Calculated properties

Crystal; Method; Remark; Electron injection barrier [eV]; Hole injection barrier [eV]
Sn(110) [I4₁/amd]/KZnF₃(100) [Pm3̄m] contact; r2SCAN+rVV10 with HSE06 band edges; this method failed a lab check: a barrier's change between two metals on one substrate; 2.99; 3.38